Calculated properties

Crystal; Case; Method; Si-Ga distance at the transition state (a bond that the reaction forms) [Å]; Si-As distance at the transition state (a bond that the reaction forms) [Å]; Si-Si distance at the transition state (a bond that the reaction breaks) [Å]; Lower bound on the transition state's imaginary frequency [cm-1]
clean GaAs(001)-c(4×4)α; "reaction Si2H6(g) → SiH3* + SiH3* (dissociative adsorption; SiH3 goes to the Ga atom and SiH3 to the As atom) at the two atoms of one dimer (bare Ga and bare As), the dimer is the middle one of its block, 1.28 nm² cell"; r2SCAN+rVV10; 2.46; 2.72; 3.19; 66